At the DFT (PBEsol) level, Cd2Be3Se5 (I-4m2) shows a formation energy of -0.64 eV per atom.
According to MS0, trigonal TiW₂S₈ (titanium tungsten sulfide) (P-3m1) (remark: doubtful: it includes the strain energy of another functional's geometry) has a formation energy of -0.35 eV per atom.
According to LAK, rhombohedral RhCo₂CuAl₄ intermetallic (R-3m) (remark: doubtful: it includes the strain energy of another functional's geometry) has a formation energy of -0.48 eV per atom.
According to BLYP, K2Ag (P6/mmm) (remark: doubtful: it includes the strain energy of another functional's geometry) has a formation energy of 0.01 eV per atom.